crystal & space group & theory & result \\
\hline
IrTiY & P4/nmm, #129 & r2SCAN & absorptive part of the interband relative permittivity at 0.5 eV 49; absorptive part of the interband relative permittivity at 0.75 eV 17; absorptive part of the interband relative permittivity at 1 eV 14; absorptive part of the interband relative permittivity at 1.25 eV 16; absorptive part of the interband relative permittivity at 1.5 eV 23; absorptive part of the interband relative permittivity at 2 eV 14 \\
InMg3Sn2 & Cmmm, #65 & r2SCAN & absorptive part of the interband relative permittivity at 0.5 eV 42; absorptive part of the interband relative permittivity at 0.75 eV 55; absorptive part of the interband relative permittivity at 1 eV 23; absorptive part of the interband relative permittivity at 1.25 eV 10; absorptive part of the interband relative permittivity at 1.5 eV 7.4; absorptive part of the interband relative permittivity at 2 eV 23 \\
GeTi2 & I4/mcm, #140 & r2SCAN & absorptive part of the interband relative permittivity at 3 eV 13; absorptive part of the interband relative permittivity at 5 eV 13 \\
InNi8Sc3 & R3m, #160 & r2SCAN & absorptive part of the interband relative permittivity at 0.5 eV 93; absorptive part of the interband relative permittivity at 0.75 eV 47; absorptive part of the interband relative permittivity at 1 eV 43; absorptive part of the interband relative permittivity at 1.25 eV 45; absorptive part of the interband relative permittivity at 1.5 eV 36; absorptive part of the interband relative permittivity at 2 eV 18 \\
CGeHf2 MAX phase & - & r2SCAN & absorptive part of the interband relative permittivity at 3 eV 14; absorptive part of the interband relative permittivity at 5 eV 7.9 \\
Ge2Rh5Th2 & P4/mmm, #123 & r2SCAN & absorptive part of the interband relative permittivity at 0.5 eV 32; absorptive part of the interband relative permittivity at 0.75 eV 53; absorptive part of the interband relative permittivity at 1 eV 36; absorptive part of the interband relative permittivity at 1.25 eV 44; absorptive part of the interband relative permittivity at 1.5 eV 31; absorptive part of the interband relative permittivity at 2 eV 27 \\
Ir2Nb5V & P-4m2, #115 & r2SCAN & absorptive part of the interband relative permittivity at 0.5 eV 80; absorptive part of the interband relative permittivity at 0.75 eV 80; absorptive part of the interband relative permittivity at 1 eV 63; absorptive part of the interband relative permittivity at 1.25 eV 45; absorptive part of the interband relative permittivity at 1.5 eV 46; absorptive part of the interband relative permittivity at 2 eV 39 \\
Zr4Sn & Imma & r2SCAN & absorptive part of the interband relative permittivity at 3 eV 17; absorptive part of the interband relative permittivity at 5 eV 9.7 \\
Ag3Sb & Pmmn, #59 & r2SCAN & absorptive part of the interband relative permittivity at 0.5 eV 43; absorptive part of the interband relative permittivity at 0.75 eV 30; absorptive part of the interband relative permittivity at 1 eV 40; absorptive part of the interband relative permittivity at 1.25 eV 42; absorptive part of the interband relative permittivity at 1.5 eV 30; absorptive part of the interband relative permittivity at 2 eV 28 \\
NiIr2Zn5 & I4/mmm & r2SCAN & absorptive part of the interband relative permittivity at 3 eV 6.9; absorptive part of the interband relative permittivity at 5 eV 11 \\
Ni5PSn & P4/mmm, #123 & r2SCAN & absorptive part of the interband relative permittivity at 3 eV 9.4; absorptive part of the interband relative permittivity at 5 eV 7.5 \\
Fe2PtTa & I-4m2, #119 & r2SCAN & absorptive part of the interband relative permittivity at 3 eV 23; absorptive part of the interband relative permittivity at 5 eV 11 \\
Ga2LaPdPt2 & Cmmm, #65 & r2SCAN & absorptive part of the interband relative permittivity at 3 eV 7.9; absorptive part of the interband relative permittivity at 5 eV 10 \\
NiSbSi & P21/c, #14 & r2SCAN & absorptive part of the interband relative permittivity at 3 eV 28; absorptive part of the interband relative permittivity at 5 eV 10 \\
NbMnRuRh & F-43m & r2SCAN & absorptive part of the interband relative permittivity at 0.5 eV 54; absorptive part of the interband relative permittivity at 0.75 eV 44; absorptive part of the interband relative permittivity at 1 eV 40; absorptive part of the interband relative permittivity at 1.25 eV 37; absorptive part of the interband relative permittivity at 1.5 eV 24; absorptive part of the interband relative permittivity at 2 eV 29 \\
In5Ni2Y & Immm, #71 & r2SCAN & absorptive part of the interband relative permittivity at 3 eV 18; absorptive part of the interband relative permittivity at 5 eV 7.7 \\
beta-AlB4Yb & - & r2SCAN & absorptive part of the interband relative permittivity at 3 eV 9.1; absorptive part of the interband relative permittivity at 5 eV 8.6 \\
CuMnZr6 & I4/mmm, #139 & r2SCAN & absorptive part of the interband relative permittivity at 0.5 eV 96; absorptive part of the interband relative permittivity at 0.75 eV 75; absorptive part of the interband relative permittivity at 1 eV 49; absorptive part of the interband relative permittivity at 1.25 eV 39; absorptive part of the interband relative permittivity at 1.5 eV 31; absorptive part of the interband relative permittivity at 2 eV 19 \\
SrYGa3 & Cmcm & r2SCAN & absorptive part of the interband relative permittivity at 3 eV 11; absorptive part of the interband relative permittivity at 5 eV 7.6 \\
CLa & C2/m, #12 & r2SCAN & absorptive part of the interband relative permittivity at 3 eV 6.4; absorptive part of the interband relative permittivity at 5 eV 6.6 \\
Al2CaZn10 & Fmmm, #69 & r2SCAN & absorptive part of the interband relative permittivity at 0.5 eV 91; absorptive part of the interband relative permittivity at 0.75 eV 84; absorptive part of the interband relative permittivity at 1 eV 76; absorptive part of the interband relative permittivity at 1.25 eV 67; absorptive part of the interband relative permittivity at 1.5 eV 54; absorptive part of the interband relative permittivity at 2 eV 38 \\
IrMoNbPt & Pmmm, #47 & r2SCAN & absorptive part of the interband relative permittivity at 3 eV 27; absorptive part of the interband relative permittivity at 5 eV 13 \\
Al2La8Mg & Immm, #71 & r2SCAN & absorptive part of the interband relative permittivity at 0.5 eV 90; absorptive part of the interband relative permittivity at 0.75 eV 63; absorptive part of the interband relative permittivity at 1 eV 52; absorptive part of the interband relative permittivity at 1.25 eV 40; absorptive part of the interband relative permittivity at 1.5 eV 35; absorptive part of the interband relative permittivity at 2 eV 24 \\
AuNSr2Zn & P21/m, #11 & r2SCAN & absorptive part of the interband relative permittivity at 0.5 eV 34; absorptive part of the interband relative permittivity at 0.75 eV 29; absorptive part of the interband relative permittivity at 1 eV 14; absorptive part of the interband relative permittivity at 1.25 eV 7.5; absorptive part of the interband relative permittivity at 1.5 eV 4.9; absorptive part of the interband relative permittivity at 2 eV 4.5 \\